[harmonic transition-state theory on optB88-vdW//rev-vdW-DF2] CH3CH(CH3)OH* dissociation to CH3CH(CH2)OH* + H* on CH2CHCHCH2/Mo(110) with 1.8 CH2CHCHCH2 species/nm², simulation cell of 1.12 nm² in the surface plane (remark: the same calculation in rev-vdW-DF2 missed its lab check on clean surfaces' barriers; the layer has a lower arrangement that the search missed; any barrier to entering the layer is left out; may be too fast, as any rise to the separated fragments isn't counted): log10 of the reaction probability per collision from the gas (300 °C, if the layer doesn't block it) = -2.2
[optB88-vdW//rev-vdW-DF2] transfer of one hydrogen atom from CH3OH* to the surface, leaving CH2OH*, on Ru(0001) initially covered with 1.3 Cp rings/nm², simulation cell of 1.59 nm² in the surface plane (remark: the same calculation in rev-vdW-DF2 missed its lab check on clean surfaces' barriers): activation barrier from the adsorbed reactant = 0.81 eV, reverse activation barrier from the separately adsorbed products = 0.92 eV
[DFT (r2SCAN)] InGaZnO4 (amorphous), Zn atom (neighbours O at 1.89, 2.04, 2.07, 2.11 and 2.37 Å; nearest metal Zn at 2.93 Å; 2.5 Å from the defect) at interstitial H (charge +1; as a hydroxyl; nearest metals In at 2.5 Å, Zn at 2.5 Å, Zn at 2.5 Å, Ga at 2.8 Å and Zn at 3.1 Å) (remark: not checked against measurements; a learned potential made the glass; without the cell's charged background, about 0.2 eV higher per unit of positive charge; with the core hole its sign may differ): initial-state Zn 1s binding-energy shift (relative to its element's mean in the defect-free film) = 0.17 eV, initial-state Zn 1s binding-energy shift (relative to the same atom without the defect) = 0.41 eV
[hybrid DFT (HSE06)] C interstitial near the nitrided SiO2–4H-SiC(11-20) interface, interface 2, 5.3 Å inside the a-SiO2, the +2 charge state binding to 1 O and 1 Si, the -1 state to 1 O and 2 Si (remark: one site in one model; this method missed its lab check): isotropic O-17 hyperfine coupling of the atom with the most spin (charge state +1) = -30.7 MHz